DFT results

YGaSe<sub>2</sub> (R-3m, #166) / r2SCAN (remark: without LO-TO splitting) / top zone-centre optical mode 204 cm⁻¹
CoAgSn<sub>4</sub> (P4/mmm, #123) / PET-OMat-S (machine-learned potential) (remark: without LO-TO splitting) / top zone-centre optical mode 156 cm⁻¹
Sc<sub>2</sub>GeS<sub>4</sub> (C2/m, #12) / PBEsol (remark: without LO-TO splitting) / top zone-centre optical mode 332 cm⁻¹
Tl<sub>2</sub>Ga<sub>2</sub>S<sub>3</sub>Te (P3m1, #156), under 1 GPa pressure / rVV10 (remark: without LO-TO splitting) / top zone-centre optical mode 258 cm⁻¹
Mg<sub>3</sub>PCl<sub>3</sub> (Pm-3m, #221) / PET-OMAD-S (machine-learned potential) (remark: without LO-TO splitting) / top zone-centre optical mode 339 cm⁻¹
chalcopyrite magnesium silicon arsenide, ε<sub>biax</sub> = +3% in the (001) plane, all other strains zero / SevenNet-l3i5+D3(BJ) (machine-learned potential) (remark: without LO-TO splitting) / top zone-centre optical mode 351 cm⁻¹
Sn<sub>2</sub>Pb<sub>2</sub>S<sub>2</sub>TeSe (Pm, #6) / rVV10 (remark: without LO-TO splitting) / top zone-centre optical mode 241 cm⁻¹
ZnSc<sub>2</sub>O (R3m, #160) / PBEsol (remark: without LO-TO splitting) / top zone-centre optical mode 437 cm⁻¹